| formula | system | theory | remark | result |
|---|---|---|---|---|
| fragmentation of surface-bound Ni(CH$_3$CH(CH$_3$)NCHCNCH(CH$_3$)CH$_3$) into adsorbed atomic nickel and adsorbed CH$_3$CH(CH$_3$)NCHCNCH(CH$_3$)CH$_3$ on the silicon-terminated NiSi$_2$(111) facet | - | harmonic transition-state theory on optB88-vdW//rev-vdW-DF2 | the same calculation in rev-vdW-DF2 missed its lab check on barriers; no saddle, as the path falls straight to the products | log10 of the forward rate coefficient in s⁻¹ at 200 °C 6.1; log10 of the forward rate coefficient in s⁻¹ at 300 °C 7.1; log10 of the forward rate coefficient in s⁻¹ at 400 °C 7.9; 300 °C reverse rate constant per site at unit coverages, log10(k/s⁻¹) 5.8 |
| amorphous InGaZnO4 (cooled at 270 K/ps) | Zn atom (bonded to 4 O; 3.50 Å from the defect) at an O vacancy holding one H (charge +1; as H on metal; the missing O was bonded to 2 In and 1 Zn; nearest metals Zn at 1.9 Å, In at 2.1 Å, In at 2.3 Å, Ga at 3.2 Å and Ga at 3.3 Å) | DFT (r2SCAN) | such values missed their lab check; a learned potential made the glass | nuclear quadrupole coupling constant C_Q of ⁶⁷Zn 31.3 MHz; asymmetry parameter η of the electric field gradient tensor 0.28 |
| gas-phase reaction HN(CH3)2 + SiH(NH2)3 → H2 + Si(NH2)3(N(CH3)2) | second reactant: a molecular model of a hydride on nitride; surface modeled: silicon nitride | ωB97M-V//ωB97X-D3(BJ) | not checked against measurements | enthalpy of reaction at 298 K -62.5 kJ/mol; free enthalpy of reaction Δ$_r$G at 100 °C and 1 bar -40.2 kJ/mol; free enthalpy of reaction Δ$_r$G at 200 °C and 1 bar -34.4 kJ/mol; free enthalpy of reaction Δ$_r$G at 300 °C and 1 bar -28.9 kJ/mol; free enthalpy of reaction Δ$_r$G at 400 °C and 1 bar -23.7 kJ/mol |
| amorphous Si$_3$N$_4$ film surface with NH$_2$ and NH site densities of 4.3 and 4.3 nm⁻², respectively | reaction [CH3O3S]* + Hf(NMe2)4 → NMe2* + [CH3O3S]Hf(NMe2)3 (Hf(NMe2)4 = tetrakis(dimethylamido)hafnium) at a full inhibitor layer of methanesulfonic acid (bound by MeSO3H + NH2* → CH3SO3* + NH3; 3.4 per nm²), less one molecule per cell,, at a gas pressure of 10 Pa, in a 1.16 nm² simulation cell | transition-state theory on ωB97M-V//r2SCAN+rVV10 | not checked against measurements; an unconfirmed saddle; its edge-sharing tetrahedra may be unusually reactive; one patch of a glass that a learned potential made; the slab has a lower form; with estimated vibrations | log10 of the surface reaction rate constant relative to the adsorbed state, k in s⁻¹, T = 250 °C -2.5 |